DFT results

Within r²SCAN, Rh4Sn7 [I4mm] is found to have a calculated energy gap of 0.00 eV. BiF3 [P63/mmc] was studied in r²SCAN, averaged at 300 K, where its average hole effective mass equals 1.69 m₀.